Calculated properties

When a free-standing (111) film of 5 cation layers cut from polar orthorhombic (Pca21) ZrO2 (polar axis c, with 4 H2O taken up on each face per 46 Å² cell) is calculated with r2SCAN+rVV10 (remark: not checked against measurements), the energy of the crystal that it was cut from relative to the bulk monoclinic (P21/c) phase is 34.8 meV per cation.
When a freestanding HfO$_{2}$ membrane with (101) faces and 8 cation layers, derived from the polar oIII polymorph (Pca2_1) (polar axis ∥ c, surface O-to-F exchange (2 F per O) at a coverage of 2 exchanged O per 36 Å² on each face) is calculated with LDA on r2SCAN+rVV10 geometries (remark: not checked against measurements), the energy of the crystal that it was cut from relative to the bulk monoclinic (P21/c) phase is 48.6 meV per cation.
When a free-standing (001) film of 6 cation layers cut from tetragonal (P42/nmc) Hf0.5Zr0.5O2 (indexed on a 3.6 × 3.6 × 5.2 Å cell, Hf and Zr in alternate planes, with 2 HF taken up on each face per 26 Å² cell) is calculated with LDA on r2SCAN+rVV10 geometries (remark: not checked against measurements), the energy of the crystal that it was cut from relative to the bulk monoclinic (P21/c) phase is 84.5 meV per cation.